Calculated properties

[PBEsol on r2SCAN+rVV10 geometries] Pca2_1 Hf0.5Zr0.5O2 (001) slab in vacuum (6 cation layers), polar axis c, Hf and Zr in alternating planes, 1×2 cell, with 2 OH⁻ on the positive face and 2 H⁺ on the negative face, doped with 2 Sc for Hf and 1 O vacancy per 53 Å² cell, dopants in the outermost cation layer at the positive face (remark: not checked against measurements; includes a lasting rearrangement of the host): E_sol(Sc), bixbyite Sc2O3 consumed, monoclinic HfO2 released = 0.042 eV per Sc
[r2SCAN] amorphous oxide of In and Zn in the atomic ratio 1:1, O atom (neighbours Zn at 1.99 Å (which has 4 O), In at 2.13 Å (5 O), In at 2.14 Å (5 O), In at 2.15 Å (5 O); 2.81 Å from the defect) at an O vacancy (charge +2; the missing O was bonded to 3 In and 1 Zn; nearest metals In at 2.0 Å, Zn at 2.2 Å, In at 2.4 Å, In at 2.5 Å and In at 3.5 Å) (remark: not checked against measurements; a learned potential made the glass; without the cell's charged background, about 0.2 eV higher per unit of positive charge; with the core hole its sign may differ): initial-state O 1s core-level binding energy shift relative to the O average in the defect-free film = 0.87 eV, O 1s binding energy shift in the initial-state approximation, relative to the same atom without the defect = 0.56 eV
[r2SCAN-D4/SMD//B3LYP-D4] the aqueous cleavage of the Sn-O bond of Sn(OH)-OSnOH (a cluster model of SnO) by HF with H3O⁺, 3 further explicit waters, etchant at 1 mol/L, its parts already together, a path on which the metal first binds the new group (remark: this method missed its lab check; rough, as its top isn't a saddle; the metal has fewer neighbors than in many solids, so may react far more easily than its film; the metal may hold too few waters; ωB97M-V's barriers on metals are below measured ones; forms with a further bridge, which can be much lower, were left out): overall free-energy barrier ΔG‡ (25 °C, largest climb from the reactants or any earlier minimum) = 37.7 kJ mol⁻¹, per-bond log10 TST rate (rate in s⁻¹) for 1 M preassociated etchant at T = 25 °C = 6.2
[HSE06-D3//r2SCAN+rVV10] CHF3 on 1 ML CH3-capped Si(111) (one CH3 atop each top Si), associative (non-dissociative) adsorption at 0.87 nm⁻² (remark: not checked against measurements): E_ad (negative values indicate attraction to the surface) = -0.13 eV
[r2SCAN+rVV10] amorphous Hf2Si2O5N2, reaction Si-O + H2 → Si-H + H-O of one molecule with one Si-O bond, at one 1.63 Å bond picked as typical, with the attacked Si bonded to 1 O and 3 N, and the leaving O to 2 Si at an angle of 132° to the bond (remark: a learned potential made the glass; the attacked bond doesn't fully break): zero-point energy correction to the reaction energy (relative to the free gas and the empty glass) = 0.26 eV
[r2SCAN] interfacial Na in the Cu(111)/N-TiN(111) coincidence interface (N-terminated TiN), area per solute 0.66 nm², supercell with 4:3 surface cells, rotation angle 30°, in-plane strains in TiN of -2.4% and -2.4% (remark: not checked against measurements; an idealized interface, with no sites tried inside the TiN; the two sides sheared, so it depends on the coverage): minimum segregation energy over all sites, relative to a substitutional site in bulk Cu (negative if bound) = -1.25 eV
[optB88-vdW//rev-vdW-DF2] dissociation of surface-bound SiCl3N(C(CH3)(NCH3))(CH3) into surface-bound SiCl2N(C(CH3)(NCH3))(CH3) and Cl on Ni/Si-terminated NiSi(010) (axes b < a < c) (remark: not checked against measurements; a lower, chelated state may have been missed): reaction energy with each species adsorbed separately = -1.15 eV
[PBEsol] a single V adatom on Ir(100) (remark: the same calculation in r2SCAN+rVV10 missed its lab check on metal adatoms): E_ad, free-atom reference (negative for exothermic adsorption) = -6.924 eV
[CCSD(T)//ωB97X-D3(BJ)] gas-phase dissociative ionization e⁻ + Ni(CO)(PMe3) → Ni(PMe3)⁺ + CO + 2 e⁻ (remark: not checked against measurements; some of this molecule's thresholds have a large triples correction): 0 K thermochemical threshold energy = 8.19 eV
[r2SCAN] Cu3Pt in Pm-3m, cleavage on the (111) plane, L12 structure, cut between atomic planes 2.13 Å apart, with Cu and Pt outermost on both sides: dangling-bond density of the as-cut surface = 51.1 per nm², longitudinal elastic constant normal to the plane = 307 GPa
[PBEsol on r2SCAN geometries] an extra Mg atom in amorphous silicon oxycarbide with 9% C and no H, charge +2, Fermi level at mid-gap, mean over cells' lowest sites (remark: not checked against measurements; the glass is a bond-switching model): incorporation energy with respect to bulk Mg = -0.07 eV, insertion energy relative to an isolated Mg atom = -1.79 eV
[DD-RSH-CAM] Aurivillius-phase SBT in No. 36, F_i (remark: this charge state isn't settled): d_NN(F–Ta) at q = -1 = 2.07 Å
[r2SCAN+rVV10] amorphous SiO2 surface with 4.1 OH groups per nm², band of the umbrella of CH3 bonded to N (2 modes per cell) at the reacting site before the step O-H* + (O)2Hf(C5H5)(NMe2)* → (O)3Hf(C5H5)* + HNMe2 (earlier: HfCp(NMe2)3 binds at O-H and loses NMe2 as HNMe2, then the grafted group loses NMe2 as HNMe2 to another O-H), supercell cross-section 1.5 nm² (remark: such values missed their lab check in r2SCAN+rVV10; one small patch, and a learned potential made the glass): intensity-weighted harmonic frequency ΣI_iω_i/ΣI_i = 1443 cm-1, harmonic freq. (deuterated, H → D) = 1095 cm-1
[RPBE] GaN in P63mc, ordered alloy with In on 1 of 4 Ga sites, wurtzite structure, neutral Ga3InN4 cell of symmetry P3m1, In fills whole (0001) planes, in shear on (10-10) along [-12-10], other stresses relaxed: true shear stress τ at γ = 1.4% = 1.16 GPa, true shear stress τ at γ = 3.5% = 2.89 GPa, true shear stress τ at γ = 7% = 5.65 GPa, true shear stress τ at γ = 10.5% = 8.17 GPa, true shear stress τ at γ = 14% = 10.4 GPa, true shear stress τ at γ = 17.5% = 12.1 GPa
[r2SCAN+rVV10] a free-standing (101) film of 6 cation layers cut from tetragonal (P42/nmc) ZrO2, indexed on a 3.6 × 3.6 × 5.2 Å cell, with 2 H2O taken up on each face, doped with 2 La for Zr and 1 O vacancy per 45 Å² cell, dopants in the outermost cation layer (remark: not checked against measurements; includes a lasting rearrangement of the host): reaction energy for La doping that consumes hexagonal La2O3 and yields monoclinic ZrO2 = -0.579 eV per La
[r2SCAN on r2SCAN+rVV10 geometries] hydroxylated β-Ga2O3(010), with 5.8 terminal OH and 5.8 bridging OH per nm², adsorbed product of the step O-H* + Si2Cl6 → O-Si(SiCl3)Cl2* + HCl (SiCl3 = trichlorosilyl), coverage 0.73 per nm² (remark: the product may have lower forms): ΔVL on adsorption with respect to the adsorbate-free substrate = 0.58 eV